CH₆BF₄N₃ in R3m, under an applied pressure of 1 GPa by PET-OMat-S+D3(BJ) (machine-learned potential) -> min. optical phonon freq. at Γ (imag. as negative) 72.59 1/cm
In₂CuAg₃ in Amm2 by SevenNet-l3i5 (machine-learned potential) -> min. optical phonon freq. at Γ (imag. as negative) 43.26 1/cm